DFT results

crystal; symmetry; case; method; remark; E_surf [J m-2]; lab value
Zr2Rh2In; P4/mbm; (100) surface, 7.5 Å film; r²SCAN; -; 1.81; -
LaRu2Ge2(100); #139; t_film = 6.4 Å; LDA; doubtful: it includes the strain energy of another functional's geometry; 2.07; -
Ta2Ni3; P4/nmm; (110) surface, 8.9 Å film; PBEsol; -; 2.47; -
HfN(10-10); #194; t_film = 5.4 Å; MS-B86bl; doubtful: it includes the strain energy of another functional's geometry; 1.97; -
Li2TaO3(010); #12; t_film = 13.2 Å; r²SCAN; -; 1.91; -
L21 TiPd2In(110); -; t_film = 6.7 Å; PET-OMat-S (machine-learned potential); -; 1.21; -
Na2ThP2(10-11); #164; t_film = 10.1 Å; r²SCAN+D4+SOC; doubtful: it includes the strain energy of another functional's geometry; 0.62; -
AgHg2AlS4; I-42m; (100) surface, 11.5 Å film; LDA; doubtful: it includes the strain energy of another functional's geometry; 0.54; -
TiCoGe(100); #62; t_film = 6.1 Å; r²SCAN; -; 2.28; -
HfZr2N(010); #71; t_film = 6.6 Å; LDA; -; 2.13; -
CoCu5Al; R3m; (11-20) surface, 6.4 Å film; PBEsol; -; 1.73; -
Sc2SbTe(11-20); #160; t_film = 4.0 Å; rev-vdW-DF2; doubtful: it includes the strain energy of another functional's geometry; 0.85; -
In(001); #213; t_film = 8.1 Å; SevenNet-l3i5 (machine-learned potential); -; 0.27; In (I4/mmm): mean surface energy = 0.674 J/m² (high temperature, near melting point)
Ga2AsSb; P21; (100) surface, 7.6 Å film; r²SCAN; -; 0.26; -
Pt2CuIn; I4/mmm; (100) surface, 6.0 Å film; r²SCAN; -; 1.60; -
Nb10Ge7(10-11); #162; t_film = 8.4 Å; r²SCAN; -; 1.89; -
Ti6CoCu5(001); #12; t_film = 6.3 Å; PBEsol; -; 2.02; -
Sr2GaSbP(100); #11; t_film = 20.9 Å; mBEEF; doubtful: it includes the strain energy of another functional's geometry; 0.30; -
Ba2Au6Ge3(10-10); #189; t_film = 13.6 Å; r²SCAN+SOC; doubtful: it includes the strain energy of another functional's geometry; 0.51; -
Heusler ScCu2Ga(110); #225; t_film = 4.3 Å; HSE06; doubtful: it includes the strain energy of another functional's geometry; 1.40; -
Ni4Cu4Zn(001); #139; t_film = 5.3 Å; r²SCAN; -; 2.12; -
CaAl2Te4(100); #125; t_film = 12.0 Å; r²SCAN+D4; doubtful: it includes the strain energy of another functional's geometry; 0.26; -
Au2AgIn; I-4m2; (100) surface, 6.1 Å film; PET-OMAD-S (machine-learned potential); -; 1.02; -
PtNi6Zn2(100); #12; t_film = 15.1 Å; PBEsol; -; 2.12; -
Rh6Zn5B(010); #71; t_film = 8.9 Å; r²SCAN+SOC; doubtful: it includes the strain energy of another functional's geometry; 1.93; -
La4Bi2AsN2(010); #12; t_film = 6.2 Å; r²SCAN+SOC; doubtful: it includes the strain energy of another functional's geometry; 0.78; -
Ga2SSeTe; Cc; (010) surface, 6.9 Å film; LDA; doubtful: it includes the strain energy of another functional's geometry; 0.64; -
WPd5Cu4(101); #123; t_film = 11.0 Å; EAM (force field); -; 1.82; -
Ti2TaMo2(0001); #166; t_film = 9.2 Å; HSE06; doubtful: it includes the strain energy of another functional's geometry; 2.60; -
Li4ZnN2(11-20); #166; t_film = 3.6 Å; mBEEF; doubtful: it includes the strain energy of another functional's geometry; 0.70; -
MnCoCdSi(110); #99; t_film = 7.8 Å; MACE-MPA-0 (machine-learned potential); -; 1.24; -
Y6In2N; Fm-3m; (111) surface, 5.5 Å film; PET-OMat-S (machine-learned potential); -; 0.86; -